Simulation summary

Sn3Si6C in Cm was studied in DFT (r2SCAN), where its mean distance from Sn to its nearest neighbour equals 2.237 Å.